Computed values

r2SCAN + transition-state theory with r2SCAN vibrations gives WSi₂ in I4/mmm (0.2 atomic percent excess silicon) (remark: this method missed its lab check on diffusion in compounds; a lower path may exist; may not be converged with the cell's size) a Arrhenius activation energy at 300 °C of the net-transport (not tracer) diffusivity of W (along c) of 7.64 eV, a log10 of the net-transport (not tracer) diffusivity of W in cm²/s at 100 °C (along c) of -104.4, a log10 of the net-transport (not tracer) diffusivity of W in cm²/s at 300 °C (along c) of -68.6, a log10 of the net-transport (not tracer) diffusivity of W in cm²/s at 400 °C (along c) of -58.6, a prefactor of the net-transport (not tracer) diffusivity of W (along c) of 0.04 cm²/s and an activation volume of the net-transport (not tracer) diffusivity of W (along c) of 0.31 atomic volumes.